Simulation summary

1. gas-phase formation of Al(CH3)(OOH)Cl and CH4 from Al(CH3)2Cl and H2O2 by protonolysis: r2SCAN-D4//ωB97X-D3(BJ) 298 K reaction enthalpy -158.3 kJ/mol
2. the gas-phase abstraction In(CH3)3 + O → In(CH2)(CH3)2 + OH: CCSD(T)//ωB97X-D3(BJ) 298 K reaction enthalpy -7.6 kJ/mol
3. gas-phase protolysis WH2Cp2 + HN(CH3)2 → WH(N(CH3)2)Cp2 + H2: PBE0-D3(BJ)//ωB97X-D3(BJ) (remark: the same calculation in ωB97M-V missed its lab check on transition metals' reaction enthalpies) 298 K reaction enthalpy 43.5 kJ/mol
4. gas-phase protolysis Ni(tmeda)Cl2 + H2O2 → Ni(tmeda)(OOH)Cl + HCl, tmeda: tetramethylethylenediamine: PBE0-D3(BJ)//ωB97X-D3(BJ) (remark: the same calculation in ωB97M-V missed its lab check on transition metals' reaction enthalpies) 298 K reaction enthalpy 79.4 kJ/mol
5. gas-phase protolysis Hf(N(CH3)2)3Cp + CH3OH → Hf(N(CH3)2)3(CH3O) + CpH: ωB97M-V//ωB97X-D3(BJ) (remark: this method missed its lab check on transition metals' reaction enthalpies) 298 K reaction enthalpy 12.7 kJ/mol, Gibbs free energy of reaction at 100 °C and 1 bar 0.1 kJ/mol, Gibbs free energy of reaction at 200 °C and 1 bar -1.9 kJ/mol, Gibbs free energy of reaction at 300 °C and 1 bar -3.7 kJ/mol, Gibbs free energy of reaction at 400 °C and 1 bar -5.2 kJ/mol
6. gas-phase reaction of Zr(N(CH3)2)4 with CH3 to form Zr(CH3NCH2)(N(CH3)2)3 and CH4: ωB97M-V//ωB97X-D3(BJ) (remark: this method missed its lab check on transition metals' reaction enthalpies) 298 K reaction enthalpy -73.8 kJ/mol, Gibbs free energy of reaction at 100 °C and 1 bar -71.4 kJ/mol, Gibbs free energy of reaction at 200 °C and 1 bar -71.2 kJ/mol, Gibbs free energy of reaction at 300 °C and 1 bar -71.0 kJ/mol, Gibbs free energy of reaction at 400 °C and 1 bar -70.9 kJ/mol
7. gas-phase oxidative addition IrCp + CH4 → IrH(CH3)Cp: r2SCAN-D4//ωB97X-D3(BJ) (remark: the same calculation in ωB97M-V missed its lab check on transition metals' reaction enthalpies; strong spin-orbit coupling is left out) 298 K reaction enthalpy -215.4 kJ/mol
8. BCl2CH2CH3 + Zn(C2H5)2 → BCl(CH2CH3)2 + Zn(C2H5)Cl (gas-phase ligand exchange): PW6B95-D3(BJ)//ωB97X-D3(BJ) (remark: not checked against measurements) 298 K reaction enthalpy -94.2 kJ/mol
9. gas-phase formation of Ga(CH3)(NH2)2 and CH4 from Ga(CH3)2(NH2) and NH3 by protonolysis: PW6B95-D3(BJ)//ωB97X-D3(BJ) 298 K reaction enthalpy -51.7 kJ/mol
10. TaH2(CH3)Cl2 + BH3 → TaH3Cl2 + BH2CH3 (gas-phase ligand exchange): PW6B95-D3(BJ)//ωB97X-D3(BJ) (remark: not checked against measurements) 298 K reaction enthalpy -14.6 kJ/mol
11. GeH3 + HBr abstraction channel of the gas-phase Br + GeH4 reaction: ωB97M-V//ωB97X-D3(BJ) 298 K reaction enthalpy -3.5 kJ/mol, Gibbs free energy of reaction at 100 °C and 1 bar -17.0 kJ/mol, Gibbs free energy of reaction at 200 °C and 1 bar -20.7 kJ/mol, Gibbs free energy of reaction at 300 °C and 1 bar -24.4 kJ/mol, Gibbs free energy of reaction at 400 °C and 1 bar -28.1 kJ/mol
12. Al(C2H5)2(CH3) + Zn(C2H5)2 → Al(C2H5)3 + Zn(C2H5)(CH3) (gas-phase ligand exchange): CCSD(T)//ωB97X-D3(BJ) (remark: not checked against measurements) 298 K reaction enthalpy -0.7 kJ/mol